DFT results

| formula | system | functional | shortest adsorbate-to-substrate Al–Rh bond distance [angstrom] | shortest Al_ads–Al_surf distance [angstrom] | d_Al–N of the adsorbed species [angstrom] | d_C–N of the adsorbed species [angstrom] |
|---|---|---|---|---|---|---|
| Al(N(CH3)2) adsorbed on Al/Rh-terminated RhAl(110) precovered with 4.0 Cl per nm² | periodic surface cell of 1.01 square nanometres | rev-vdW-DF2 | 2.56 | 2.86 | 1.80 | 1.45 |